Simulation summary

Hf5ZnSb3 (P63/mcm), neutral Zn interstitial, 36-atom cell, from the pure elements
functional: PBEsol
formation energy: 4.35 eV

SrPt2Cd4 (P4_2/mnm, No. 136), neutral Sr antisite on the Pt site (Sr_Pt), 28-atom supercell, referenced to the pure elements
functional: HSE06
remark: doubtful: it includes the strain energy of another functional's geometry
formation energy: 2.65 eV

InGa3PAs3 (R3m), neutral Ga vacancy (site 2 of 3), 32-atom cell, from the pure elements
functional: LDA
remark: doubtful: it includes the strain energy of another functional's geometry
formation energy: 3.64 eV

CoPtNiSi6 (P3m1, No. 156), neutral Ni vacancy (V_Ni), 36-atom supercell, referenced to the pure elements
functional: HSE06
remark: doubtful: it includes the strain energy of another functional's geometry
formation energy: 3.12 eV